DFT results

[PBEsol] corundum V2O3 (space group R-3c, No. 167), (0001) in-plane biaxial strain of +1.5%, no out-of-plane cell relaxation: average nearest-neighbor distance = 1.969 Å, shortest O–neighbor distance in the first coordination shell = 1.969 Å, d_max from O to its first coordination shell = 2.031 Å
[r2SCAN] monoclinic ordered Al0.5In0.5N (space group Cm, No. 8), (001) in-plane biaxial strain of +1.5%, no out-of-plane cell relaxation: average nearest-neighbor distance = 1.976 Å, shortest In–neighbor distance in the first coordination shell = 2.118 Å, d_max from In to its first coordination shell = 2.204 Å
[PBE] orthorhombic ordered Mg0.5Cd0.5F2 (space group Cmmm, No. 65), using the MgZnF4 cell parameters: average nearest-neighbor distance = 1.952 Å, average distance from the Cd site to its 6 nearest neighbors = 2.157 Å
[PBE] CsGeI2Br (space group Pmmm), +2% uniaxial strain along [100], other dimensions held: average nearest-neighbor distance = 3.162 Å, shortest Br–neighbor distance in the first coordination shell = 2.764 Å, d_max from Br to its first coordination shell = 2.764 Å
[PBEsol] Au2PbP2 (space group Cmcm), +1.5% biaxial strain in the (001) plane, other dimensions held: average nearest-neighbor distance = 2.412 Å, shortest Pb–neighbor distance in the first coordination shell = 2.918 Å, d_max from Pb to its first coordination shell = 3.299 Å
[PBEsol] HfS2, sheet, +1% uniaxial strain along a shortest lattice vector: average nearest-neighbor distance = 2.524 Å, distance between the outermost atomic planes = 2.875 Å, shortest Hf–neighbor distance in the first coordination shell = 2.524 Å, d_max from Hf to its first coordination shell = 2.533 Å, in-plane lateral strain = -0.188 %
[PBEsol] tetragonal GdYSi4 (space group I-4m2, No. 119), sheared by +2.25% between the [001] and [100] axes: average nearest-neighbor distance = 2.554 Å, shortest Y–neighbor distance in the first coordination shell = 3.007 Å, d_max from Y to its first coordination shell = 3.150 Å
[PBE] rhombohedral HfSiO4 (space group R-3m, No. 166), using the GeSiO4 cell parameters: average nearest-neighbor distance = 1.658 Å, average distance from the Hf site to its 4 nearest neighbors = 1.803 Å
[PBE] Sc2InN3 (space group P-3m1), +2.4% biaxial strain in the (0001) plane, other dimensions held: average nearest-neighbor distance = 2.304 Å, shortest N–neighbor distance in the first coordination shell = 2.284 Å, d_max from N to its first coordination shell = 2.368 Å
[PBEsol] RuNiAl2 (space group P4/mmm), +2% biaxial strain in the (110) plane, other dimensions held: average nearest-neighbor distance = 2.549 Å, shortest Al–neighbor distance in the first coordination shell = 2.548 Å, d_max from Al to its first coordination shell = 3.001 Å
[PBEsol] vacancy-ordered double perovskite Rb2SnBr6 (space group Fm-3m), on the lattice of K2SnBr6: average nearest-neighbor distance = 2.859 Å, average distance from the Rb site to its 12 nearest neighbors = 3.722 Å
[PBEsol] LiHS (space group Ama2), +2.25% shear strain between [001] and [010]: average nearest-neighbor distance = 1.724 Å, shortest S–neighbor distance in the first coordination shell = 1.361 Å, d_max from S to its first coordination shell = 1.361 Å
[r2SCAN] PdAu2In3 (space group Cmmm), -3% biaxial strain in the (100) plane, other dimensions held: average nearest-neighbor distance = 2.721 Å, shortest In–neighbor distance in the first coordination shell = 2.669 Å, d_max from In to its first coordination shell = 3.211 Å
[PBEsol] monoclinic Fe4PtNi5 (space group P2/m, No. 10), (100) in-plane biaxial strain of -4.5%, no out-of-plane cell relaxation: average nearest-neighbor distance = 2.374 Å, shortest Ni–neighbor distance in the first coordination shell = 2.343 Å, d_max from Ni to its first coordination shell = 2.569 Å
[PBEsol] Ag5CuSn2 (space group Pmm2), -4.5% uniaxial strain along [100], other dimensions held: average nearest-neighbor distance = 2.797 Å, shortest Cu–neighbor distance in the first coordination shell = 2.777 Å, d_max from Cu to its first coordination shell = 2.964 Å
[PBEsol] NbSe2, sheet, +2.4% uniaxial strain in its plane, at right angles to a shortest lattice vector, other dimensions held: average nearest-neighbor distance = 2.590 Å, distance between the outermost atomic planes = 3.314 Å, shortest Nb–neighbor distance in the first coordination shell = 2.590 Å, d_max from Nb to its first coordination shell = 2.605 Å